[revPBE] Hf2GeSiO8 (I-4m2): theoretical E_g = 5.1 eV
[DFT-PBE] NiAgCu2 (P4/mmm): volume = 13 Å³/atom
[HSE03] SrTi2SnO6 (P4/mmm): theoretical E_g = 2.3 eV
[DFT-r2SCAN] LiPt2Sn (P63/mmc), (0001) in-plane biaxial strain of +1.5%: avg. in-plane stress (+ = tension) = 3.291 GPa